Relaxed structures from a DFT study of P on C's site at the C core of the basal 30° Shockley partial in SiC (P63mc)

They can include metastable forms and reference structures, such as a clean host or a free molecule. Learned potentials proposed many of the starting structures, and made any amorphous part.

The defect in the dipole's cell (C447PSi448, charge +1), relaxed in r2SCAN:
896
Lattice="19.1785 -20.1684 -0.681 18.2296 20.1684 0.7312 0 0 12.3107" pbc="T T T"
Si 17.162 0.313 0.033
Si 20.823 -2.199 0.133
C 15.412 -0.331 0.093
Si 11.909 0.284 0.095
C 17.266 -17.957 0.192
Si 20.825 -17.329 0.197
C 20.899 -5.353 0.242
Si 19.11 -4.73 0.229
C 19.056 -2.834 0.158
C 24.434 -2.8 0.185
Si 15.503 -2.222 0.194
Si 26.21 -2.137 0.197
C 15.55 -15.435 0.286
C 20.882 -15.44 0.25
Si 19.108 -14.807 0.26
C 19.139 -12.913 0.291
C 24.499 -12.923 0.314
Si 15.584 -12.29 0.325
Si 20.922 -12.287 0.292
C 15.593 -10.406 0.325
C 20.932 -10.397 0.303
Si 17.37 -9.774 0.302
Si 22.713 -9.76 0.324
C 17.364 -7.88 0.284
C 22.707 -7.859 0.318
Si 15.586 -7.265 0.299
Si 20.92 -7.244 0.284
C 15.567 -5.378 0.271
Si 13.79 -4.764 0.313
Si 24.475 -4.695 0.278
C 13.749 -2.865 0.276
C 13.805 -12.905 0.364
C 10.257 -10.393 0.427
C 26.287 -10.401 0.385
Si 12.037 -9.78 0.376
C 12.034 -7.896 0.356
Si 10.252 -7.297 0.42
Si 26.285 -7.21 0.392
C 10.248 -5.422 0.428
C 26.281 -5.299 0.358
Si 10.253 -2.352 0.376
Si 28.07 -9.765 0.451
C 28.067 -7.854 0.477
Si 8.476 -4.794 0.499
Si 29.894 -4.698 0.543
C 8.485 -2.906 0.539
C 31.672 -5.35 0.596
C 29.939 -2.801 0.603
Si 8.637 0.264 0.643
C 3.215 -2.845 0.667
Si 4.989 -2.222 0.654
Si 31.752 -2.192 0.69
C 5.053 -0.326 0.762
C 31.878 -0.297 0.837
Si 3.306 0.315 0.783
Si 35.415 0.321 0.838
Si 30.141 0.344 0.91
C 3.416 2.205 0.876
Si 7.035 2.799 0.942
C 8.837 2.122 0.994
C 30.201 2.242 1.025
Si 33.735 2.845 0.962
C 7.085 4.691 0.997
Si 5.295 5.345 0.966
Si 7.109 7.866 1.042
Si 28.479 2.971 1.142
Si 10.698 5.304 1.125
Si 32.015 5.373 1.07
C 10.69 7.215 1.124
C 28.49 4.827 1.163
Si 26.71 5.419 1.24
C 26.708 7.296 1.232
Si 12.473 7.859 1.206
Si 28.487 7.901 1.172
C 12.464 9.756 1.216
Si 24.925 10.394 1.228
C 24.926 12.277 1.225
Si 12.472 12.925 1.248
C 25 2.252 1.315
C 12.499 4.688 1.258
C 23.183 4.753 1.322
Si 16.082 5.353 1.328
Si 21.406 5.373 1.342
C 16.054 7.248 1.283
C 21.384 7.265 1.309
Si 17.83 7.878 1.304
Si 23.154 7.895 1.284
C 17.818 9.766 1.292
C 23.149 9.775 1.266
Si 14.249 10.392 1.261
Si 19.596 10.399 1.292
C 14.253 12.292 1.282
C 19.602 12.293 1.3
Si 17.826 12.915 1.308
Si 23.156 12.905 1.27
C 17.851 14.805 1.339
C 23.171 14.791 1.302
Si 16.078 15.439 1.339
Si 21.405 15.43 1.338
Si 25.076 0.352 1.437
C 14.345 2.19 1.421
C 19.711 2.216 1.428
Si 12.53 2.796 1.358
Si 17.925 2.839 1.427
Si 23.226 2.865 1.371
C 17.868 4.727 1.358
C 16.129 17.334 1.4
Si 17.917 17.964 1.418
C 23.346 -0.297 1.526
Si 19.817 0.321 1.535
C 17.997 19.859 1.497
C 18.069 -0.322 1.575
Si 14.479 0.3 1.609
C 19.925 -17.958 1.722
Si 18.16 -17.328 1.74
C 16.4 -2.848 1.732
C 21.733 -2.823 1.694
Si 18.159 -2.211 1.686
Si 23.505 -2.181 1.689
C 12.696 -0.354 1.709
C 18.212 -15.439 1.794
Si 16.443 -14.806 1.824
Si 21.786 -14.812 1.798
C 21.817 -12.914 1.829
Si 18.25 -12.29 1.835
C 18.26 -10.402 1.84
Si 20.039 -9.767 1.838
C 14.697 -7.884 1.846
C 20.032 -7.872 1.824
Si 18.251 -7.254 1.816
C 18.229 -5.366 1.78
C 23.583 -5.334 1.819
Si 16.448 -4.743 1.792
Si 21.785 -4.718 1.775
C 27.207 -2.721 1.816
Si 12.842 -2.241 1.813
C 16.47 -12.913 1.855
Si 12.924 -12.278 1.914
Si 23.603 -12.29 1.851
C 12.928 -10.4 1.906
C 23.609 -10.395 1.869
Si 14.704 -9.776 1.867
Si 25.393 -9.757 1.914
C 25.388 -7.847 1.92
Si 12.917 -7.274 1.883
Si 23.598 -7.229 1.861
C 12.9 -5.386 1.867
Si 27.191 -4.653 1.903
Si 9.363 -9.781 1.975
C 9.36 -7.903 1.963
Si 7.587 -7.282 2.023
Si 28.965 -7.222 2.034
C 7.596 -5.402 2.046
Si 11.121 -4.774 1.952
C 11.081 -2.85 1.965
C 28.975 -5.317 2.051
Si 5.834 -4.753 2.106
Si 7.655 -2.26 2.126
Si 29.051 -2.159 2.144
Si 32.58 -4.722 2.16
C 5.872 -2.856 2.165
C 32.63 -2.825 2.228
Si 2.34 -2.209 2.217
C 7.805 -0.366 2.215
Si 34.428 -2.201 2.266
C 2.409 -0.313 2.298
Si 0.657 0.32 2.318
Si 6.006 0.292 2.289
Si 27.636 0.55 2.347
C 34.517 -0.306 2.366
Si 32.759 0.329 2.402
C 6.117 2.178 2.448
Si 4.333 2.825 2.432
C 29.274 -0.293 2.455
C 32.842 2.219 2.496
C 4.39 4.716 2.488
Si 9.78 2.734 2.626
Si 31.09 2.86 2.566
C 9.79 4.648 2.626
C 31.124 4.749 2.614
Si 7.998 5.315 2.561
C 8.007 7.224 2.585
C 27.62 2.369 2.705
Si 29.369 5.416 2.694
C 29.376 7.294 2.703
Si 9.791 7.854 2.653
C 9.787 9.757 2.679
Si 11.569 10.396 2.745
Si 25.853 2.917 2.825
C 25.827 4.791 2.798
Si 13.399 5.335 2.799
Si 24.055 5.396 2.845
C 13.376 7.234 2.76
C 18.722 7.256 2.85
C 24.043 7.281 2.821
Si 15.156 7.87 2.81
Si 20.495 7.885 2.846
Si 25.817 7.9 2.777
C 15.144 9.761 2.806
C 20.486 9.771 2.829
C 25.814 9.775 2.759
Si 16.926 10.396 2.829
Si 22.261 10.401 2.809
C 11.569 12.302 2.772
C 16.931 12.292 2.842
C 22.266 12.29 2.811
Si 15.152 12.916 2.83
Si 20.493 12.914 2.839
C 11.608 2.135 2.893
C 22.36 2.23 2.93
Si 15.248 2.828 2.949
C 15.194 4.716 2.866
C 20.529 4.737 2.893
Si 18.75 5.363 2.889
C 15.177 14.808 2.862
C 20.514 14.801 2.871
Si 18.745 15.436 2.888
C 18.791 17.33 2.946
C 26.056 -0.247 2.99
Si 22.452 0.335 3.046
C 17.044 2.207 2.974
Si 20.582 2.849 2.952
C 15.42 -0.336 3.134
C 20.707 -0.312 3.092
Si 17.165 0.311 3.09
C 19.056 -2.835 3.238
Si 20.821 -2.199 3.212
C 17.265 -17.957 3.269
Si 20.828 -17.331 3.272
C 20.884 -15.441 3.327
Si 19.109 -14.808 3.337
C 15.568 -5.379 3.345
C 20.899 -5.354 3.321
Si 19.11 -4.73 3.307
C 13.753 -2.871 3.334
C 24.45 -2.787 3.261
Si 15.504 -2.225 3.259
Si 26.238 -2.117 3.28
Si 11.801 0.256 3.296
C 15.55 -15.435 3.362
C 13.806 -12.905 3.441
C 19.139 -12.913 3.368
C 24.498 -12.922 3.392
Si 15.584 -12.29 3.401
Si 20.923 -12.288 3.369
C 15.593 -10.405 3.399
C 20.932 -10.398 3.38
Si 17.37 -9.774 3.379
Si 22.713 -9.762 3.401
C 12.034 -7.896 3.433
C 17.364 -7.881 3.36
C 22.706 -7.862 3.395
Si 15.587 -7.266 3.375
Si 20.92 -7.244 3.362
C 26.283 -5.299 3.434
Si 13.791 -4.765 3.384
Si 24.481 -4.689 3.355
C 10.257 -10.393 3.505
C 26.287 -10.402 3.462
Si 12.037 -9.78 3.451
Si 28.07 -9.765 3.528
Si 10.252 -7.296 3.486
Si 26.285 -7.21 3.468
C 10.247 -5.423 3.493
C 28.067 -7.854 3.554
Si 8.476 -4.796 3.585
Si 29.893 -4.699 3.626
C 8.475 -2.919 3.648
Si 10.231 -2.322 3.601
C 31.672 -5.35 3.675
C 3.216 -2.844 3.739
C 29.935 -2.803 3.693
Si 4.992 -2.222 3.722
Si 31.746 -2.187 3.774
C 5.072 -0.326 3.799
Si 3.316 0.313 3.838
C 31.858 -0.294 3.933
Si 8.591 0.264 3.851
Si 35.416 0.321 3.916
Si 30.101 0.352 4.005
C 3.421 2.203 3.95
Si 7.031 2.807 4.026
Si 33.735 2.846 4.039
Si 5.295 5.347 4.044
C 8.81 2.139 4.089
C 30.204 2.24 4.109
C 7.08 4.697 4.076
Si 32.016 5.373 4.147
Si 7.109 7.864 4.118
C 10.221 -0.508 4.157
Si 28.474 2.927 4.229
C 28.485 4.802 4.245
Si 10.701 5.302 4.197
C 10.691 7.214 4.2
C 12.505 4.691 4.328
Si 26.712 5.413 4.319
C 26.709 7.293 4.309
Si 12.474 7.858 4.282
Si 28.487 7.902 4.25
C 12.464 9.756 4.293
C 23.149 9.776 4.343
Si 14.249 10.392 4.339
Si 24.925 10.396 4.304
C 24.927 12.28 4.3
Si 12.472 12.925 4.326
Si 23.156 12.907 4.345
C 25 2.261 4.389
Si 12.544 2.802 4.421
Si 23.227 2.866 4.446
C 17.868 4.726 4.435
C 23.183 4.754 4.399
Si 16.082 5.352 4.404
Si 21.407 5.374 4.419
C 16.053 7.247 4.36
C 21.384 7.265 4.387
Si 17.83 7.878 4.381
Si 23.154 7.895 4.361
C 17.818 9.766 4.37
Si 19.596 10.399 4.37
C 14.253 12.292 4.359
C 19.602 12.292 4.377
Si 17.826 12.915 4.386
C 17.851 14.805 4.417
C 23.172 14.792 4.374
Si 16.078 15.438 4.416
Si 21.406 15.43 4.413
Si 25.116 0.37 4.498
C 14.363 2.192 4.492
C 19.709 2.216 4.505
Si 17.924 2.838 4.503
C 16.129 17.333 4.477
Si 17.916 17.964 4.495
C 23.366 -0.289 4.587
Si 19.809 0.32 4.613
C 17.995 19.859 4.575
C 12.857 -0.369 4.745
C 18.055 -0.321 4.653
Si 14.55 0.298 4.658
C 19.927 -17.959 4.798
Si 18.161 -17.329 4.817
C 16.393 -2.846 4.808
C 21.737 -2.82 4.769
Si 18.154 -2.21 4.763
Si 23.51 -2.174 4.761
C 18.212 -15.439 4.871
Si 16.443 -14.806 4.902
Si 21.784 -14.809 4.876
C 16.469 -12.913 4.932
C 21.815 -12.912 4.907
Si 18.25 -12.29 4.912
Si 23.603 -12.291 4.929
C 18.259 -10.402 4.917
C 23.609 -10.395 4.947
Si 14.708 -9.781 4.944
Si 20.038 -9.768 4.916
C 14.708 -7.896 4.924
C 20.031 -7.872 4.902
Si 18.249 -7.255 4.894
Si 23.599 -7.229 4.937
C 12.931 -5.424 4.942
C 18.227 -5.366 4.857
C 23.585 -5.334 4.893
Si 16.445 -4.742 4.869
Si 21.788 -4.716 4.851
C 27.198 -2.731 4.897
Si 12.881 -2.266 4.878
Si 12.924 -12.278 4.99
C 12.929 -10.399 4.983
Si 25.393 -9.757 4.991
C 9.362 -7.898 5.038
C 25.389 -7.846 4.997
Si 12.933 -7.294 4.959
Si 11.158 -4.846 5.014
Si 27.189 -4.657 4.982
C 11.172 -3.014 5.018
Si 9.364 -9.778 5.052
Si 7.586 -7.283 5.101
Si 28.965 -7.224 5.112
C 7.589 -5.407 5.125
C 28.973 -5.321 5.13
Si 5.825 -4.759 5.183
Si 32.581 -4.723 5.236
C 5.841 -2.87 5.244
Si 7.598 -2.253 5.2
Si 29.022 -2.148 5.223
C 32.635 -2.828 5.303
Si 2.345 -2.209 5.293
Si 34.43 -2.201 5.343
C 7.611 -0.358 5.301
C 2.424 -0.313 5.369
C 34.523 -0.306 5.441
Si 0.663 0.318 5.393
Si 5.92 0.304 5.369
C 29.161 -0.263 5.516
Si 32.77 0.331 5.471
C 6.096 2.189 5.527
Si 4.325 2.835 5.511
C 32.846 2.22 5.573
Si 31.094 2.863 5.64
C 4.385 4.722 5.566
Si 8 5.315 5.636
Si 9.801 2.746 5.687
C 9.797 4.655 5.703
C 31.125 4.751 5.691
C 8.007 7.224 5.663
Si 9.792 7.854 5.73
C 27.591 2.372 5.778
Si 29.371 5.419 5.763
C 13.376 7.235 5.836
C 29.377 7.295 5.778
C 9.787 9.757 5.757
C 25.815 9.776 5.835
Si 11.569 10.395 5.823
C 11.569 12.301 5.85
C 10.25 -0.517 5.914
Si 25.838 2.928 5.9
C 15.194 4.716 5.945
C 25.822 4.797 5.877
Si 13.4 5.337 5.874
Si 24.052 5.399 5.922
C 18.722 7.256 5.927
C 24.041 7.284 5.898
Si 15.156 7.87 5.887
Si 20.495 7.885 5.923
Si 25.817 7.901 5.853
C 15.144 9.761 5.884
C 20.486 9.771 5.907
Si 16.926 10.396 5.906
Si 22.261 10.401 5.887
C 16.931 12.291 5.92
C 22.267 12.291 5.888
Si 15.152 12.916 5.908
Si 20.493 12.914 5.916
C 15.178 14.807 5.94
C 20.515 14.802 5.947
C 25.949 -0.285 6.047
C 11.644 2.159 5.953
C 22.363 2.23 6.007
Si 15.249 2.829 6.024
Si 20.584 2.848 6.029
C 20.53 4.736 5.97
Si 18.75 5.362 5.966
Si 18.746 15.436 5.965
C 18.793 17.331 6.023
Si 22.463 0.336 6.114
Si 27.591 0.554 6.141
C 17.044 2.207 6.054
C 15.419 -0.334 6.228
C 20.713 -0.311 6.166
Si 11.88 0.273 6.185
Si 17.166 0.312 6.18
C 17.266 -17.957 6.347
C 19.057 -2.834 6.313
C 24.434 -2.8 6.34
Si 15.506 -2.224 6.343
Si 20.824 -2.199 6.288
Si 20.825 -17.329 6.35
C 15.55 -15.435 6.441
C 20.882 -15.44 6.404
Si 19.108 -14.808 6.415
C 19.139 -12.913 6.446
Si 20.922 -12.288 6.446
C 17.365 -7.881 6.439
Si 20.92 -7.244 6.439
C 15.569 -5.379 6.425
C 20.9 -5.353 6.397
Si 19.11 -4.73 6.384
Si 24.475 -4.695 6.433
C 13.754 -2.869 6.425
Si 26.21 -2.137 6.352
C 13.805 -12.905 6.519
C 24.5 -12.924 6.47
Si 15.584 -12.291 6.48
C 15.593 -10.406 6.48
C 20.932 -10.397 6.458
C 26.287 -10.401 6.539
Si 12.037 -9.781 6.53
Si 17.37 -9.774 6.457
Si 22.713 -9.76 6.478
C 12.034 -7.898 6.51
C 22.707 -7.86 6.472
Si 15.587 -7.266 6.453
Si 26.285 -7.21 6.547
C 26.281 -5.299 6.514
Si 13.792 -4.765 6.461
Si 10.252 -2.329 6.483
C 10.257 -10.394 6.582
Si 28.07 -9.765 6.606
C 28.067 -7.854 6.632
Si 10.252 -7.301 6.568
C 10.247 -5.428 6.568
Si 8.477 -4.793 6.651
Si 29.894 -4.698 6.699
C 8.487 -2.907 6.694
Si 8.66 0.251 6.746
C 31.672 -5.35 6.752
C 3.212 -2.846 6.821
C 29.939 -2.801 6.759
Si 4.985 -2.225 6.803
Si 31.752 -2.192 6.845
C 5.048 -0.328 6.894
Si 3.303 0.315 6.928
C 31.878 -0.297 6.992
Si 35.415 0.321 6.993
C 3.416 2.205 7.029
Si 30.141 0.344 7.065
C 8.847 2.114 7.146
Si 7.042 2.793 7.093
Si 33.735 2.845 7.117
Si 5.297 5.343 7.12
C 30.201 2.242 7.181
C 7.088 4.687 7.152
Si 32.015 5.373 7.225
Si 7.109 7.866 7.195
Si 28.48 2.97 7.297
C 28.49 4.827 7.318
Si 10.7 5.307 7.275
C 10.69 7.216 7.279
Si 28.487 7.9 7.328
C 12.505 4.7 7.407
Si 26.71 5.419 7.396
C 16.053 7.248 7.438
C 26.708 7.296 7.387
Si 12.474 7.859 7.36
Si 23.154 7.895 7.439
C 12.465 9.756 7.371
C 17.818 9.766 7.447
C 23.148 9.775 7.421
Si 14.249 10.392 7.417
Si 19.596 10.399 7.447
Si 24.925 10.394 7.382
C 14.253 12.292 7.437
C 24.926 12.276 7.376
Si 12.472 12.925 7.403
Si 23.155 12.905 7.424
C 24.999 2.252 7.471
Si 12.547 2.817 7.488
Si 23.226 2.865 7.527
C 17.868 4.727 7.513
C 23.183 4.753 7.477
Si 16.082 5.353 7.481
Si 21.406 5.373 7.498
C 21.384 7.264 7.465
Si 17.83 7.878 7.459
C 19.602 12.293 7.455
Si 17.826 12.915 7.463
C 17.851 14.805 7.495
C 23.17 14.79 7.455
Si 16.078 15.439 7.494
Si 21.404 15.429 7.492
Si 25.076 0.352 7.592
C 14.355 2.193 7.571
C 19.711 2.216 7.583
Si 17.925 2.839 7.581
C 16.129 17.334 7.555
Si 17.916 17.964 7.573
C 18.067 -0.322 7.729
C 23.345 -0.297 7.682
Si 14.503 0.302 7.732
Si 19.816 0.321 7.69
C 17.996 19.859 7.651
C 21.733 -2.822 7.85
Si 18.159 -2.211 7.84
Si 23.504 -2.181 7.844
C 12.723 -0.358 7.806
C 19.925 -17.958 7.876
Si 18.16 -17.328 7.894
C 18.212 -15.439 7.949
C 18.229 -5.366 7.935
Si 16.448 -4.743 7.946
Si 21.785 -4.718 7.93
C 16.4 -2.848 7.886
Si 16.443 -14.806 7.979
Si 21.784 -14.81 7.952
C 16.47 -12.914 8.01
C 21.815 -12.913 7.984
Si 18.25 -12.29 7.99
Si 23.602 -12.287 8.005
C 18.26 -10.402 7.995
C 23.608 -10.393 8.023
Si 14.705 -9.778 8.022
Si 20.039 -9.767 7.993
C 14.7 -7.887 8.001
C 20.032 -7.871 7.979
Si 12.921 -7.282 8.036
Si 18.251 -7.254 7.971
Si 23.598 -7.229 8.016
C 12.908 -5.395 8.018
C 23.583 -5.334 7.974
C 27.207 -2.721 7.971
Si 12.852 -2.249 7.954
Si 12.924 -12.279 8.069
C 12.929 -10.4 8.061
Si 9.364 -9.781 8.13
Si 25.393 -9.756 8.069
C 9.361 -7.903 8.116
C 25.388 -7.846 8.075
Si 11.132 -4.803 8.077
Si 27.191 -4.653 8.059
C 11.097 -2.881 8.07
Si 7.585 -7.288 8.174
Si 28.965 -7.222 8.189
C 7.591 -5.412 8.195
C 28.975 -5.317 8.206
Si 5.829 -4.756 8.259
Si 32.58 -4.722 8.315
C 5.866 -2.859 8.318
Si 7.646 -2.267 8.268
Si 29.051 -2.159 8.299
C 7.765 -0.365 8.329
C 32.63 -2.825 8.383
Si 2.34 -2.209 8.372
Si 34.428 -2.201 8.422
C 2.411 -0.313 8.45
Si 5.969 0.293 8.415
C 34.517 -0.306 8.521
Si 0.657 0.32 8.472
Si 27.636 0.55 8.503
C 29.274 -0.293 8.61
Si 32.759 0.329 8.557
C 6.11 2.181 8.6
Si 4.326 2.828 8.585
C 4.387 4.719 8.643
C 32.843 2.219 8.651
Si 31.09 2.86 8.721
Si 7.997 5.32 8.713
C 8.007 7.227 8.74
Si 9.778 2.742 8.765
C 9.793 4.652 8.78
C 31.124 4.75 8.77
Si 29.369 5.416 8.85
Si 9.792 7.856 8.808
C 9.787 9.758 8.835
C 27.62 2.369 8.86
C 13.376 7.236 8.916
C 29.376 7.294 8.859
Si 25.817 7.9 8.932
C 25.814 9.775 8.913
Si 11.569 10.396 8.901
C 11.569 12.302 8.927
C 11.642 2.184 9.034
Si 25.853 2.917 8.98
C 15.194 4.716 9.022
C 20.529 4.736 9.048
C 25.827 4.791 8.953
Si 13.401 5.339 8.954
Si 18.749 5.362 9.045
Si 24.055 5.396 9
C 18.721 7.256 9.005
C 24.043 7.281 8.976
Si 15.157 7.87 8.966
Si 20.494 7.884 9.001
C 15.144 9.761 8.962
C 20.485 9.77 8.985
Si 16.926 10.396 8.984
Si 22.261 10.401 8.965
C 16.931 12.292 8.998
C 22.266 12.29 8.966
Si 15.152 12.917 8.986
Si 20.493 12.914 8.994
C 15.177 14.808 9.017
C 20.514 14.801 9.026
Si 18.745 15.435 9.043
C 26.056 -0.247 9.146
C 17.044 2.206 9.13
C 22.359 2.23 9.085
Si 15.25 2.829 9.103
Si 20.581 2.848 9.107
C 18.791 17.33 9.101
C 20.704 -0.311 9.248
Si 17.165 0.312 9.245
Si 22.451 0.335 9.202
C 15.414 -0.334 9.286
C 17.266 -17.956 9.424
Si 20.825 -17.33 9.427
C 19.054 -2.834 9.394
C 24.45 -2.787 9.416
Si 15.504 -2.225 9.412
Si 20.82 -2.199 9.368
Si 26.238 -2.117 9.436
Si 11.996 0.359 9.353
C 15.551 -15.434 9.518
C 20.883 -15.44 9.482
Si 19.108 -14.808 9.493
C 19.139 -12.913 9.524
C 24.493 -12.913 9.547
Si 20.922 -12.287 9.524
C 20.931 -10.397 9.535
Si 17.37 -9.774 9.534
C 17.365 -7.881 9.516
Si 15.587 -7.267 9.531
Si 20.92 -7.244 9.517
C 15.568 -5.379 9.501
C 20.898 -5.353 9.476
Si 13.791 -4.769 9.538
Si 19.109 -4.73 9.463
Si 24.481 -4.689 9.51
C 13.749 -2.871 9.486
C 13.806 -12.905 9.597
Si 15.585 -12.291 9.556
C 15.594 -10.406 9.555
C 26.287 -10.4 9.617
Si 12.037 -9.781 9.607
Si 22.713 -9.761 9.556
C 12.035 -7.897 9.588
C 22.706 -7.861 9.551
Si 10.254 -7.298 9.64
Si 26.285 -7.209 9.624
C 10.25 -5.417 9.646
C 26.283 -5.299 9.59
C 10.256 -10.392 9.66
Si 28.07 -9.764 9.683
C 28.067 -7.854 9.709
Si 8.456 -4.825 9.737
Si 10.241 -2.541 9.692
C 31.672 -5.35 9.83
Si 29.893 -4.699 9.781
C 8.453 -2.948 9.793
C 29.935 -2.803 9.849
C 3.215 -2.844 9.894
Si 4.989 -2.223 9.876
Si 31.746 -2.187 9.93
C 5.069 -0.325 9.952
Si 3.312 0.315 9.992
Si 8.351 0.378 9.963
C 31.858 -0.293 10.088
Si 35.417 0.321 10.071
C 3.418 2.205 10.105
Si 30.101 0.352 10.161
C 8.773 2.194 10.232
Si 6.998 2.85 10.18
Si 33.736 2.846 10.194
C 7.066 4.722 10.231
Si 5.284 5.36 10.198
C 30.204 2.24 10.265
Si 32.016 5.373 10.302
Si 7.107 7.867 10.273
P 10.227 -0.47 10.368
Si 28.474 2.927 10.384
C 28.485 4.802 10.4
Si 10.7 5.306 10.353
C 10.69 7.216 10.356
Si 12.474 7.858 10.439
Si 28.487 7.903 10.406
C 12.465 9.756 10.449
C 24.999 2.261 10.545
C 12.506 4.702 10.489
Si 26.712 5.413 10.474
C 16.053 7.247 10.517
C 21.384 7.265 10.542
C 26.709 7.294 10.465
Si 17.829 7.878 10.537
Si 23.154 7.895 10.517
C 17.818 9.766 10.525
C 23.149 9.776 10.498
Si 14.249 10.392 10.494
Si 19.596 10.399 10.525
Si 24.925 10.395 10.46
C 14.253 12.292 10.515
C 19.602 12.292 10.533
C 24.928 12.279 10.455
Si 12.472 12.925 10.481
Si 17.826 12.915 10.542
Si 23.156 12.905 10.501
C 23.171 14.791 10.529
Si 12.553 2.822 10.589
Si 23.227 2.866 10.602
C 17.866 4.726 10.591
C 23.183 4.754 10.554
Si 16.08 5.352 10.561
Si 21.406 5.373 10.575
C 17.851 14.805 10.573
Si 16.079 15.438 10.572
Si 21.405 15.43 10.568
C 16.13 17.333 10.633
C 23.366 -0.289 10.742
Si 25.116 0.37 10.653
C 14.364 2.192 10.65
C 19.708 2.215 10.662
Si 17.922 2.838 10.66
Si 17.917 17.964 10.651
C 17.998 19.859 10.731
C 18.049 -0.32 10.811
Si 14.567 0.299 10.829
Si 19.806 0.32 10.77
C 21.737 -2.82 10.925
Si 18.152 -2.21 10.919
Si 23.509 -2.174 10.917
C 12.863 -0.362 10.917
C 19.927 -17.959 10.954
Si 18.161 -17.329 10.973
C 18.212 -15.439 11.027
Si 21.781 -14.806 11.032
Si 18.249 -7.254 11.049
C 18.225 -5.365 11.013
C 23.584 -5.334 11.049
Si 16.443 -4.741 11.026
Si 21.787 -4.716 11.007
C 16.388 -2.844 10.966
Si 12.889 -2.273 11.036
Si 16.443 -14.806 11.057
C 16.469 -12.913 11.088
C 21.814 -12.91 11.062
Si 12.924 -12.278 11.146
Si 18.25 -12.29 11.068
Si 23.601 -12.287 11.086
C 12.929 -10.399 11.139
C 18.259 -10.402 11.073
C 23.609 -10.392 11.103
Si 14.709 -9.782 11.1
Si 20.038 -9.767 11.071
Si 25.393 -9.756 11.147
C 14.709 -7.898 11.079
C 20.031 -7.871 11.058
Si 12.935 -7.298 11.116
Si 23.599 -7.229 11.092
C 12.935 -5.428 11.099
Si 27.189 -4.657 11.137
C 27.198 -2.731 11.052
Si 9.365 -9.777 11.208
C 9.364 -7.894 11.196
C 25.389 -7.846 11.153
Si 11.163 -4.868 11.188
C 11.175 -3.029 11.195
Si 7.585 -7.289 11.259
Si 28.965 -7.223 11.267
C 7.585 -5.414 11.286
C 28.973 -5.321 11.285
Si 5.822 -4.761 11.34
Si 32.581 -4.723 11.392
C 5.841 -2.869 11.399
Si 7.595 -2.257 11.358
Si 29.022 -2.148 11.378
C 32.635 -2.828 11.458
Si 2.347 -2.209 11.45
Si 34.43 -2.201 11.498
C 2.429 -0.312 11.528
C 7.586 -0.349 11.484
Si 5.891 0.31 11.543
C 34.524 -0.306 11.596
Si 0.665 0.319 11.55
Si 32.771 0.331 11.626
C 29.161 -0.263 11.671
C 6.087 2.197 11.682
C 32.846 2.22 11.728
Si 4.316 2.84 11.668
C 4.38 4.727 11.722
Si 31.094 2.863 11.796
C 31.125 4.751 11.847
Si 7.995 5.323 11.794
C 8.006 7.228 11.819
C 27.591 2.372 11.933
Si 9.788 2.756 11.851
C 9.793 4.659 11.858
Si 29.371 5.419 11.919
C 29.377 7.296 11.933
Si 9.792 7.855 11.886
C 9.787 9.758 11.912
C 25.822 4.798 12.033
Si 13.399 5.337 12.039
C 13.375 7.234 11.995
Si 15.156 7.87 12.044
Si 25.818 7.901 12.009
C 15.144 9.761 12.039
C 25.816 9.778 11.991
Si 11.569 10.396 11.978
Si 22.262 10.401 12.042
C 11.569 12.301 12.005
C 22.267 12.291 12.044
C 11.636 2.158 12.109
Si 25.838 2.928 12.055
C 15.192 4.715 12.104
C 20.53 4.736 12.125
Si 18.75 5.362 12.122
Si 24.052 5.4 12.077
C 18.722 7.256 12.082
C 24.042 7.284 12.054
Si 20.495 7.885 12.079
C 20.486 9.771 12.062
Si 16.926 10.396 12.062
C 16.931 12.291 12.075
Si 15.152 12.916 12.063
Si 20.494 12.914 12.072
C 15.178 14.807 12.095
C 20.516 14.802 12.103
Si 18.746 15.436 12.121
C 10.255 -0.511 12.24
C 25.949 -0.285 12.202
C 17.041 2.207 12.213
C 22.363 2.23 12.162
Si 15.246 2.828 12.188
Si 20.583 2.848 12.184
C 18.794 17.331 12.179
C 20.713 -0.311 12.321
Si 22.463 0.336 12.269
Si 27.591 0.554 12.296
